Calculated properties

ordered W₀.₅Mo₀.₅SSe (R3m, No. 160), at 2 GPa / PBE+D3(BJ) / change in volume -3.415 %
Cd3ZnS2Se2 (Pm), +0.75% uniaxial strain along [010] / Stillinger-Weber (force field) / energy relative to the unstrained cell 0.407 meV/atom / uniaxial stress, positive in tension 0.693 GPa
Sr₂CaMoO₆ (Fm-3m, No. 225) / DFT (PBE) / lattice constant a 8.325 Å / density 4.689 g/cm³ / mean distance to the nearest neighbour 2.159 Å / shortest distance from O to its first shell of neighbours 1.922 Å / longest distance from O to its first shell of neighbours 1.922 Å
MgCoF₄ (Cmmm, No. 65) / DFT (PBEsol) (remark: without LO-TO splitting) / highest zone-center phonon frequency 508 cm-1
NiAs₂O₄ (P4₂/mbc, No. 135) / DFT-LDA / largest spin moment on one atom 1.529 μB
Cr₃Re (P4/mmm, No. 123) / rSCAN (remark: doubtful: the reference from which the result counts may be unsound) / formation energy 0.21 eV/atom
WTaCN (Pm, No. 6), +3% biaxial strain in the (001) plane / DFT (PBEsol) / density of states within about 0.4 eV of the Fermi level 0.332 states/eV per atom / energy relative to the unstrained cell 42.75 meV/atom / mean in-plane stress, positive in tension 20.31 GPa
cubic perovskite potassium nickel trifluoride, +2.4% uniaxial strain along [110], other dimensions held / DFT (PBE) / mean distance to the nearest neighbour 2.205 Å / shortest distance from K to its first shell of neighbours 2.867 Å / longest distance from K to its first shell of neighbours 2.936 Å
YGaN2 (P3m1) / DFT (PBEsol) (remark: doubtful) / static dielectric constant 14.3
Ta₂NbW₂C₅ (C2/m, No. 12), +0.75% uniaxial strain along [001] / PET-OMAD-S (machine-learned potential) / energy relative to the unstrained cell 0.414 meV/atom / uniaxial stress, positive in tension 1.765 GPa
Al₃As₂Sb (I-4m2, No. 119) / PBE+D3 / hole mass (harmonic mean over directions) 0.206 m_e / shear modulus (Hill average) 35.62 GPa / Young's modulus (Hill average) 90.00 GPa / elastic constant C11 118.2 GPa / elastic constant C12 25.09 GPa
PtCoSi2 (Pmc21) / DFT (PBE) / volume 13.5 Å³/atom